Crystal & Symmetry & Theory & Formation energy from the elements [eV/atom] \\
\hline
K$_{3}$Y$_{2}$ScS$_{6}$ & C2/m, no. 12 & r²SCAN+rVV10 & -2.15 \\
La$_{4}$GeSbN & Cmcm, no. 63 & r²SCAN+rVV10 & -1.18 \\
Rb$_{3}$GeS$_{3}$ & C2/m, no. 12 & r²SCAN+rVV10 & -1.23 \\
RbAg2PO4 & I-42m & r2SCAN & -1.62 \\
Pb$_{3}$VCl$_{8}$ & C222, no. 21 & r²SCAN+U+rVV10 & -1.34 \\
Sc$_{2}$RhGa & Fm$\bar{3}$m, no. 225 & r2SCAN & -0.82 \\
SrCuCr$_{2}$O$_{8}$ & P$\bar{1}$, no. 2 & r2SCAN & -1.94 \\
W$_{2}$Al$_{3}$Ge & P1, no. 1 & r2SCAN & -0.09 \\